Simulation summary

Crystal & System & Functional & Remark & Result \\
\hline
CF2 adsorbed on α-quartz SiO2(0001) with 9.7 F per nm² & coverage 0.70 per nm², intact & ωB97M-V//r²SCAN+rVV10 & not checked against measurements; at best metastable, as a reacted form is lower in r2SCAN+rVV10 & adsorbate binding energy Eb (more negative = stronger binding) -0.23 eV \\
BCl3 on the bare surface of amorphous HfO2 & adsorbed as the whole molecule, 0.84 per square nanometre & rev-vdW-DF2//r²SCAN+rVV10 & not checked against measurements; one small patch, and a learned potential made the glass; at best metastable, as a reacted form is lower in r2SCAN+rVV10 & adsorbate binding energy Eb (more negative = stronger binding) -1.97 eV \\
HCOOH on the (0001) surface of ruthenium precovered with 5.9 CH3 species per nm² & surface cell area 1.02 nm² & optB88-vdW//rev-vdW-DF2 & the same calculation in rev-vdW-DF2 missed its lab check on clean surfaces & adsorption energy ΔE_ads (exothermic negative) -0.88 eV; weakening of adsorption relative to the clean surface (positive if weaker) -0.01 eV \\
Ir(hfac)(CO)2 adsorbed on Ir(211) precovered with 7.7 O per nm² & 1.82 nm² cell, hfac: hexafluoroacetylacetonate & RPBE//rev-vdW-DF2 & the same calculation in rev-vdW-DF2 missed its lab check on clean surfaces & adsorption energy ΔE_ads (exothermic negative) 1.00 eV \\